| crystal | symmetry | case | functional | remark | isotropic component of the ⁴⁵Sc hyperfine interaction [MHz] | b(⁴⁵Sc) (where A∥ = a + 2b) [MHz] |
|---|---|---|---|---|---|---|
| o-hafnium dioxide | Pca2₁ | (Si_Hf + Sc_Hf) complex, charge 0, spin 1/2, about C1 symmetry, nucleus: Sc with 7 O at 2.03 to 2.57 Å, part of the defect, 2.57 Å from the atom with the most spin | DD-PBE0 on HSE06 geometries | transition-metal guests' couplings missed their lab check; a lower, rearranged state exists; the electron may be partly the host's own | -0.93 | 1.00 |
| ordered Hf₀.₅Zr₀.₅O₂ | Pc | (Sc_Hf + C_O) complex, polar orthorhombic phase, Hf and Zr in alternate (001) planes, charge 0, spin 1/2, on the O site with 2 Hf and 1 Zr at a mean 2.11 Å, about C1 symmetry, nucleus: Sc with 6 O at 2.03 to 2.28 Å and 1 C at 2.26 Å, part of the defect, 2.26 Å from the atom with the most spin | r2SCAN on HSE06 geometries | transition-metal guests' couplings missed their lab check; this charge is never the stable one | -8.58 | 3.02 |
| wurtzite AlN | P63mc | Sc on Al's site next to interstitial N, charge +1, spin 1, about Cs symmetry, nucleus: Sc with 6 N at 2.02 to 2.55 Å, part of the defect, 2.14 Å from the atom with the most spin | r2SCAN on HSE06 geometries | transition-metal guests' couplings missed their lab check | 0.51 | 2.70 |
| gallium(III) nitride | - | (Nᵢ + Sc_Ga) complex, charge +2, spin 1/2, about Cs symmetry, nucleus: Sc with 6 N at 2.02 to 2.40 Å, part of the defect, 2.36 Å from the atom with the most spin | PBEsol on HSE06 geometries | transition-metal guests' couplings missed their lab check | -11.7 | 1.42 |
| magnesia | - | (V_Mg + Sc_Mg) complex, charge 0, spin 1/2, about Cs symmetry, nucleus: Sc with 6 O at 2.03 to 2.18 Å, part of the defect, 4.59 Å from the atom with the most spin | DD-PBE0 on HSE06 geometries | transition-metal guests' couplings missed their lab check; HSE06, which gave the structure, may spread the hole too far | -0.14 | 0.18 |